rev-vdW-DF2 predicts that the reaction Rh(C2H4)2(acac)* → Rh(CH3C(O)CHC(CH2)O)(C2H4)2* + H* on Rh(111) precovered with 10.2 O per nm² (1.57 nm² cell, acac: acetylacetonate) (remark: this method missed its lab check on clean surfaces' barriers; any barrier to entering the layer is left out) has a transition-state energy relative to the gas-phase reactant of -0.27 eV. r2SCAN+rVV10//rev-vdW-DF2 gives the loss of one H atom from adsorbed CH3CH2I to the Ru(0001) surface, leaving CH2CH2I* and H*, at a CH2CHCHCH2 precoverage of 2.0 per nm² (1.02 nm² surface supercell) (remark: the same calculation in rev-vdW-DF2 missed its lab check on clean surfaces' barriers; any barrier to entering the layer is left out; the saddle is mainly another motion than the bond's breaking; further bonds break past the saddle; the top lies below the separated reactants or products) a transition-state energy relative to the gas-phase reactant of -1.23 eV.